Simulation summary

hybrid DFT (HSE06) run on Ir2AuTe4 (space group Fd-3m), neutral Te monovacancy, 56-atom cell finished: density of states within about 0.4 eV of the Fermi level = 0.295 states/eV per atom
hybrid DFT (HSE06) run on HfTa2AlC2 (space group P6_3/mmc) finished: density of states within about 0.4 eV of the Fermi level = 0.234 states/eV per atom, shear modulus (Hill average) = 161.3 GPa, Young's modulus (Hill average) = 388.7 GPa, elastic constant C11 = 442.1 GPa, elastic constant C12 = 106.2 GPa, elastic constant C13 = 125.9 GPa